Simulation summary

Task: estimate the transition-state theory on optB88-vdW//r2SCAN+rVV10 result for the reaction Mo(NtBu)2(NMe2)2 → Mo(NtBu)(NMe2)2* + NtBu* (Mo(NtBu)2(NMe2)2 = bis(tert-butylimido)bis(dimethylamido)molybdenum) at a full inhibitor layer of butanethiol (bound by BuSH → C4H9S* + ½ H2; 6.1 per nm²), less one molecule per cell, on clean W(110) (1.48 nm² surface unit cell, gas-phase pressure of 10 Pa) (remark: not checked against measurements; a surface atom is drawn up, over an unknown barrier; from a constrained structure, not a true saddle; its electronic state is in doubt; the reference layer relaxed to a lower form; with estimated vibrations).
Answer: log10 of the rate constant of the reaction from the adsorbed state in s⁻¹ (250 °C) -63.2

Task: estimate the transition-state theory on optB88-vdW//r2SCAN+rVV10 result for the reaction [C3H7O]* + HfCp(NMe2)3 → NMe2* + [C3H7O]Hf(C5H5)(NMe2)2 (HfCp(NMe2)3 = (cyclopentadienyl)tris(dimethylamido)hafnium) at a full inhibitor layer of isopropanol (bound by iPrOH → C3H7O* + ½ H2; 3.4 per nm²) on clean Cu(111) (1.48 nm² surface unit cell, gas-phase pressure of 10 Pa) (remark: not checked against measurements; an unconfirmed saddle; with estimated vibrations).
Answer: log10 of the rate constant of the reaction from the adsorbed state in s⁻¹ (250 °C) -4.0

Q: What does transition-state theory on HSE06-D3(BJ)//r2SCAN+rVV10 give for the reaction Si-H* + Ru(tmm)(CO)3 → Si-Ru(CO)3(tmm·H)* (Ru(tmm)(CO)3 = tricarbonyl(trimethylenemethane)ruthenium) on β-Si₃N₄(0001) (surface groups per nm²: 6.0 Si-H, 6.0 NH) (1.50 nm² surface unit cell, gas-phase pressure of 10 Pa) (remark: r2SCAN+rVV10 missed its lab check on sticking probabilities; from a constrained structure, not a true saddle; with estimated vibrations)?
A: The log10 of the rate constant of the reaction from the adsorbed state in s⁻¹ (250 °C) is -9.4.

Q: What does transition-state theory on rev-vdW-DF2//r2SCAN+rVV10 give for the reaction [C6H5N]H* + NiCp2 → [C6H5N]Ni(C5H5)* + CpH (NiCp2 = bis(cyclopentadienyl)nickel) at a full inhibitor layer of aniline (bound by aniline → C6H6N* + ½ H2; 1.9 per nm²), less one molecule per cell, on clean Ru(0001) (1.57 nm² surface unit cell, gas-phase pressure of 10 Pa) (remark: not checked against measurements; a higher saddle may lie on the way; a spectator ligand has slipped on or left its metal; its electronic state is in doubt; with estimated vibrations)?
A: The log10 of the rate constant of the reaction from the adsorbed state in s⁻¹ (250 °C) is -9.5.

Task: estimate the transition-state theory on optB88-vdW//r2SCAN+rVV10 result for the reaction Ru(EtCp)2 → Ru(EtCp)* + EtCp* (Ru(EtCp)2 = bis(ethylcyclopentadienyl)ruthenium) at a full inhibitor layer of aniline (bound by aniline → aniline*; 3.3 per nm²) on amorphous HfO₂ with 6.7 × 10¹⁴ F atoms/cm² (1.19 nm² surface unit cell, gas-phase pressure of 10 Pa) (remark: not checked against measurements; from a constrained structure, not a true saddle; one patch of a glass that a learned potential made; the slab has a lower form; with estimated vibrations).
Answer: log10 of the rate constant of the reaction from the adsorbed state in s⁻¹ (250 °C) -30.0

Task: estimate the transition-state theory on rev-vdW-DF2//r2SCAN+rVV10 result for the reaction O-[C3H9Si]* + Co(iPr-amd)2 → O-Co(iPr-amd)* + [C3H9Si]iPr-amd (Co(iPr-amd)2 = bis(N,N'-diisopropylacetamidinato)cobalt) at a full inhibitor layer of (dimethylamino)trimethylsilane (bound by SiMe3(NMe2) + H* → SiC3H9* + C2H7N; 2.8 per nm²) on amorphous SiO2 with 4.1 OH per nm² (1.45 nm² cell, gas at 10 Pa) (remark: not checked against measurements; a higher saddle may lie on the way; from a constrained structure, not a true saddle; one patch of a glass that a learned potential made; the slab has a lower form; with estimated vibrations).
Answer: log10 of the rate constant of the reaction from the adsorbed state in s⁻¹ (250 °C) -22.1

Q: What does transition-state theory on ωB97M-V//r2SCAN+rVV10 give for the reaction N-H* + Ru(EtCp)2 → N-Ru(EtCp)* + EtCpH (Ru(EtCp)2 = bis(ethylcyclopentadienyl)ruthenium) at a full inhibitor layer of (dimethylamino)trimethylsilane (bound by SiMe3(NMe2) + H* → SiC3H9* + C2H7N; 2.5 per nm²), less one molecule per cell, on amorphous Si₂N₂O surface terminated with 1.7 NH₂, 3.4 OH and 3.4 NH groups per nm² (1.18 nm² surface unit cell, gas-phase pressure of 10 Pa) (remark: not checked against measurements; its edge-sharing tetrahedra may be unusually reactive; one patch of a glass that a learned potential made; the slab has a lower form; with estimated vibrations)?
A: The log10 of the rate constant of the reaction from the adsorbed state in s⁻¹ (250 °C) is -17.8.

Q: What does transition-state theory on rev-vdW-DF2//r2SCAN+rVV10 give for the reaction HfCp2Cl2 → Hf(C5H5)2Cl* + Cl* (HfCp2Cl2 = dichlorobis(cyclopentadienyl)hafnium) on clean Co(0001) (0.84 nm² surface unit cell, gas-phase pressure of 10 Pa) (remark: this method missed its lab check on sticking probabilities; a higher saddle may lie on the way; crowded by its periodic images; the adsorbed molecule has a nearly broken bond)?
A: The log10 of the rate constant of the reaction from the adsorbed state in s⁻¹ (250 °C) is 10.8.

Task: estimate the transition-state theory on optB88-vdW//r2SCAN+rVV10 result for the reaction MoO2Cl2 → MoO2Cl* + Cl* on Ge(100)-(2×1), with one H on each dimer atom (1.28 nm² cell, gas at 10 Pa) (remark: r2SCAN+rVV10 missed its lab check on sticking probabilities; a lower path may exist; with estimated vibrations).
Answer: log10 of the rate constant of the reaction from the adsorbed state in s⁻¹ (250 °C) -2.6

Task: estimate the transition-state theory on optB88-vdW//r2SCAN+rVV10 result for the reaction Y(MeCp)3 → Y(MeCp)2* + MeCp* (Y(MeCp)3 = tris(methylcyclopentadienyl)yttrium) at a full inhibitor layer of butanethiol (bound by BuSH → C4H9S* + ½ H2; 5.6 per nm²), less one molecule per cell, on TiN(100) (clean surface) (1.78 nm² surface unit cell, gas-phase pressure of 10 Pa) (remark: not checked against measurements; a surface atom is drawn up, over an unknown barrier; from a constrained structure, not a true saddle; its electronic state is in doubt; the reference layer relaxed to a lower form; with estimated vibrations).
Answer: log10 of the rate constant of the reaction from the adsorbed state in s⁻¹ (250 °C) -61.8

Q: What does transition-state theory on rev-vdW-DF2//r2SCAN+rVV10 give for the reaction Ru(tmm)(CO)3 → Ru(tmm)(CO)2* + CO (Ru(tmm)(CO)3 = tricarbonyl(trimethylenemethane)ruthenium) on amorphous MoO3 with 4.1 OH per nm² (a model of molybdenum's native oxide) (1.46 nm² cell, gas at 10 Pa) (remark: this method missed its lab check on sticking probabilities; an approximate top, which may be no true saddle; its electronic state is in doubt; one patch of a glass that a learned potential made)?
A: The log10 of the rate constant of the reaction from the adsorbed state in s⁻¹ (250 °C) is -0.7.

Q: What does transition-state theory on ωB97M-V//r2SCAN+rVV10 give for the reaction F* + HfCl4 → Cl* + HfFCl3 on amorphous Al₂O₃ with 7.2 × 10¹⁴ F atoms/cm² (1.11 nm² surface unit cell, gas-phase pressure of 10 Pa) (remark: r2SCAN+rVV10 missed its lab check on sticking probabilities; a higher saddle may lie on the way; a lower path may exist; includes a rearrangement of the surface; one patch of a glass that a learned potential made; other bonds change too; the saddle may be that of another motion; the slab has a lower form)?
A: The log10 of the rate constant of the reaction from the adsorbed state in s⁻¹ (250 °C) is 4.2 and the log10 of the forward rate per site in s⁻¹, ignoring the reverse reaction (250 °C) is 3.9.

Task: estimate the transition-state theory on HSE06-D3(BJ)//r2SCAN+rVV10 result for the reaction O-H* + Ru(tmm)(CO)3 → O-Ru(CO)3(tmm·H)* (Ru(tmm)(CO)3 = tricarbonyl(trimethylenemethane)ruthenium) at a full inhibitor layer of ethanol (bound by EtOH + OH* → C2H5O* + H2O; 5.7 per nm²), less one molecule per cell, on wz-CoO(0001) with 5.7 bridging OH nm⁻², as a model of the native oxide on cobalt (1.40 nm² surface unit cell, gas-phase pressure of 10 Pa) (remark: not checked against measurements; a higher saddle may lie on the way; from a constrained structure, not a true saddle; the constraint may raise the top; with estimated vibrations).
Answer: log10 of the rate constant of the reaction from the adsorbed state in s⁻¹ (250 °C) -17.7

Task: estimate the transition-state theory on rev-vdW-DF2//r2SCAN+rVV10 result for the reaction MoO2(acac)2 → C10H13MoO6* + H* (by C-H scission, with the H going to the surface's N; MoO2(acac)2 = bis(acetylacetonato)dioxomolybdenum) on bare TaN(100) (cubic, distorted) (1.54 nm² surface unit cell, gas-phase pressure of 10 Pa) (remark: this method missed its lab check on sticking probabilities; a structure isn't fully relaxed; crowded by its periodic images; its electronic state is in doubt; other bonds change too; the adsorbed molecule has a nearly broken bond; the ideal slab's distortion is peculiar to this cell; with estimated vibrations).
Answer: log10 of the rate constant of the reaction from the adsorbed state in s⁻¹ (250 °C) 3.5

Task: estimate the transition-state theory on optB88-vdW//r2SCAN+rVV10 result for the reaction O-H* + HfCp(NMe2)3 → O-Hf(NMe2)3* + CpH (HfCp(NMe2)3 = (cyclopentadienyl)tris(dimethylamido)hafnium) on hexagonal-phase La₂O₃(0001) hydroxylated to 10.0 OH groups/nm² (1.20 nm² surface unit cell, gas-phase pressure of 10 Pa) (remark: r2SCAN+rVV10 missed its lab check on sticking probabilities; a lower path may exist; includes a rearrangement of the surface; other bonds change too; the slab has a lower form; the surface has many forms, and lower ones may exist; with estimated vibrations).
Answer: log10 of the rate constant of the reaction from the adsorbed state in s⁻¹ (250 °C) 7.2

Task: estimate the transition-state theory on HSE06-D3(BJ)//r2SCAN+rVV10 result for the reaction Ru(EtCp)(dmpd) → C14H19Ru* + H* (by C-H scission; Ru(EtCp)(dmpd) = (2,4-dimethylpentadienyl)(ethylcyclopentadienyl)ruthenium) on amorphous WO₃ surface bearing 4.1 OH groups per square nanometer, a model of the native oxide on W metal (1.46 nm² surface unit cell, gas-phase pressure of 10 Pa) (remark: r2SCAN+rVV10 missed its lab check on sticking probabilities; an upper limit; from a constrained structure, not a true saddle; one patch of a glass that a learned potential made; with estimated vibrations).
Answer: log10 of the rate constant of the reaction from the adsorbed state in s⁻¹ (250 °C) -11.6

Q: What does transition-state theory on optB88-vdW//r2SCAN+rVV10 give for the reaction O-H* + Ru(C6H6)(chd) → O-Ru(chd)(C6H6·H)* (Ru(C6H6)(chd) = (benzene)(1,3-cyclohexadiene)ruthenium) on monoclinic ZrO₂(1̄11), hydroxylated (4.5 bridging OH per nm²) (1.33 nm² surface unit cell, gas-phase pressure of 10 Pa) (remark: r2SCAN+rVV10 missed its lab check on sticking probabilities; a higher saddle may lie on the way; a lower path may exist; with estimated vibrations)?
A: The log10 of the rate constant of the reaction from the adsorbed state in s⁻¹ (250 °C) is -7.6.

Task: estimate the transition-state theory on optB88-vdW//r2SCAN+rVV10 result for the reaction RuO4 → RuO2* + O* + O* on TiC(100) (clean surface) (1.21 nm² surface unit cell, gas-phase pressure of 10 Pa) (remark: r2SCAN+rVV10 missed its lab check on sticking probabilities; a structure isn't fully relaxed; its electronic state is in doubt; the path was followed in a higher electronic state).
Answer: log10 of the rate constant of the reaction from the adsorbed state in s⁻¹ (250 °C) 3.3

Task: estimate the transition-state theory on optB88-vdW//r2SCAN+rVV10 result for the reaction Hf(NMe2)4 → Hf(NMe2)3* + NMe2* (Hf(NMe2)4 = tetrakis(dimethylamido)hafnium) at a full inhibitor layer of ethanol (bound by EtOH → C2H5O* + H*; 5.1 per nm²) on bare (001) face of TiSi₂ in the C54 structure (Strukturbericht notation) (1.57 nm² surface unit cell, gas-phase pressure of 10 Pa) (remark: not checked against measurements; from a constrained structure, not a true saddle; the inhibitors move aside, over an unknown barrier; the slab has a lower form; with estimated vibrations).
Answer: log10 of the rate constant of the reaction from the adsorbed state in s⁻¹ (250 °C) -18.1

Q: What does transition-state theory on rev-vdW-DF2//r2SCAN+rVV10 give for the reaction Hf(OiPr)4 → HfC12H28O4(H)* (in which the surface's Si-H bond parts, with what it took from the surface in brackets; Hf(OiPr)4 = tetraisopropoxohafnium) on H-passivated Si(100)-2×1 with each dimer atom bonded to one H (2.36 nm² surface unit cell, gas-phase pressure of 10 Pa) (remark: this method missed its lab check on sticking probabilities; with estimated vibrations)?
A: The log10 of the rate constant of the reaction from the adsorbed state in s⁻¹ (250 °C) is 3.0.

Task: estimate the transition-state theory on optB88-vdW//r2SCAN+rVV10 result for the reaction SiMe3(NMe2) → SiMe3* + NMe2* (SiMe3(NMe2) = (dimethylamino)trimethylsilane) on hydroxylated (0001) face of hexagonal wurtzite ZnO with OH in bridging positions at 5.6 groups per nm² (1.08 nm² surface unit cell, gas-phase pressure of 10 Pa) (remark: r2SCAN+rVV10 missed its lab check on sticking probabilities; a lower path may exist; an unconfirmed saddle; includes a rearrangement of the surface; the polar slab has an unscreened field; the saddle may be that of another motion; with estimated vibrations).
Answer: log10 of the rate constant of the reaction from the adsorbed state in s⁻¹ (250 °C) 6.4 and log10 of the forward rate per site in s⁻¹, ignoring the reverse reaction (250 °C) -0.8

Task: estimate the transition-state theory on optB88-vdW//r2SCAN+rVV10 result for the reaction Ru(tmm)(CO)3 → Ru(tmm)(CO)2* + CO* (Ru(tmm)(CO)3 = tricarbonyl(trimethylenemethane)ruthenium) at a full inhibitor layer of acetic acid (bound by AcOH → C2H3O* + O* + ½ H2; 3.9 per nm²), less one molecule per cell, on clean Mo(110) (1.54 nm² surface unit cell, gas-phase pressure of 10 Pa) (remark: not checked against measurements; from a constrained structure, not a true saddle; the inhibitors move aside, over an unknown barrier; the top is only an upper limit; the top may be a constrained point on the way into the layer; with estimated vibrations).
Answer: log10 of the rate constant of the reaction from the adsorbed state in s⁻¹ (250 °C) -0.9

Q: What does transition-state theory on optB88-vdW//r2SCAN+rVV10 give for the reaction [C6H5N]H* + Ru(EtCp)2 → [C6H5N]Ru(EtCp)* + EtCpH (Ru(EtCp)2 = bis(ethylcyclopentadienyl)ruthenium) at a full inhibitor layer of aniline (bound by aniline → C6H6N* + H*; 2.7 per nm²), less one molecule per cell, on NiSi(010) without adsorbates, in the Pnma convention that takes b as the shortest axis (1.13 nm² surface unit cell, gas-phase pressure of 10 Pa) (remark: not checked against measurements; crowded by its periodic images; from a constrained structure, not a true saddle; the slab has a lower form; with estimated vibrations)?
A: The log10 of the rate constant of the reaction from the adsorbed state in s⁻¹ (250 °C) is -25.0.